Mo thermal ALD process Mo(CH2CHCH2)4/HI/H2 on Mo(110) (doses: 10 Pa for 2 s then 100 Pa for 10 s then 100 Pa for 10 s, with 5 s purges) was studied in a mean-field microkinetic model on optB88-vdW//rev-vdW-DF2 (worse than guessing on published processes) (remark: this model missed its lab check; the precursor already loosens a ligand as it lands; the model has no sink for the precursor's carbon, so any that stays limits growth; no growth of Mo, with solid C favoured; that may be false, as this functional puts deposition too far uphill; not yet steady), where its net Mo deposition per ALD cycle at 100 °C equals 0.00 atoms/nm².
Within a mean-field microkinetic model on rev-vdW-DF2 (worse than guessing on published processes), the three-pulse thermal ALD process for MoSi2 with MoO2Br2 first, SiH4 second and H2 third on Si-terminated tetragonal MoSi2(112) (doses: 10 Pa for 2 s then 100 Pa for 10 s then 100 Pa for 10 s, with 5 s purges) (remark: this model missed its lab check; some by-products' volatility is assumed; saturation is unsure, as dense layers rebuild the surface; no growth of MoSi2, with solid SiO2 favoured; that may be false, as this functional puts deposition too far uphill; not yet steady) is found to have a net Mo deposition per ALD cycle at 100 °C of 0.0082 atoms/nm², a net Si deposition per ALD cycle at 100 °C of 0.016 atoms/nm², a net Mo deposition per ALD cycle at 200 °C of 0.0064 atoms/nm² and a net Si deposition per ALD cycle at 200 °C of 0.013 atoms/nm².
the thermal ALD process for Mo3Si with MoO2Cl2 as the first precursor and SiH3Cl as the second reactant on Si-terminated Mo3Si(110) (doses: 10 Pa for 2 s then 100 Pa for 10 s, with 5 s purges) was studied in a mean-field microkinetic model on rev-vdW-DF2 (worse than guessing on published processes) (remark: this model missed its lab check; some by-products' volatility is assumed; saturation is unsure, as dense layers rebuild the surface; no growth of Mo3Si, with solid SiO2 favoured; that may be false, as this functional puts deposition too far uphill), where its net Mo deposition per ALD cycle at 200 °C equals 0.00 atoms/nm², its net Si deposition per ALD cycle at 200 °C equals 0.00 atoms/nm², its net Mo deposition per ALD cycle at 300 °C equals 0.00 atoms/nm², its net Si deposition per ALD cycle at 300 °C equals 0.00 atoms/nm², its net Mo deposition per ALD cycle at 400 °C equals 0.00 atoms/nm² and its net Si deposition per ALD cycle at 400 °C equals 0.00 atoms/nm².